First-principles data

alpha-quartz SiO2, carbon-on-oxygen substitution, charge +1, spin 1/2, about C1 symmetry, nucleus: O with 1 C at 1.38 Å and 1 Si at 1.67 Å, 1.38 Å from the atom with the most spin; r2SCAN on HSE06 geometries (remark: this charge is never the stable one; in a test radical the isotropic part was over 25% off the all-electron value); Fermi contact hyperfine coupling a_iso of ¹⁷O -31.1 MHz; oxygen-17 anisotropic hyperfine constant b, defined by A∥ = a + 2b -25.1 MHz
monoclinic HfO2, missing oxygen atom next to a tin-on-hafnium substitution, charge +1, spin 1/2, on the O site with 3 Hf at a mean 2.08 Å, about C1 symmetry, nucleus: O with 2 Hf at 2.04 to 2.12 Å and 1 Sn at 2.07 Å, 2.07 Å from the atom with the most spin; PBEsol on HSE06 geometries (remark: this charge is never the stable one); Fermi contact hyperfine coupling a_iso of ¹⁷O -59.0 MHz; oxygen-17 anisotropic hyperfine constant b, defined by A∥ = a + 2b -13.1 MHz; nuclear quadrupole coupling constant of ¹⁷O -3.51 MHz; spin-up minus spin-down electron count in the atom's Voronoi cell 0.092 electrons
sapphire (Al2O3), hydrogen interstitial defect next to a chlorine-on-oxygen substitution, charge +1, spin 1/2, about C1 symmetry, nucleus: O with 4 Al at 1.78 to 1.97 Å, 2.09 Å from the atom with the most spin; r2SCAN on HSE06 geometries (remark: this charge is never the stable one; in a test radical the isotropic part was over 25% off the all-electron value); Fermi contact hyperfine coupling a_iso of ¹⁷O -33.6 MHz; oxygen-17 anisotropic hyperfine constant b, defined by A∥ = a + 2b -9.67 MHz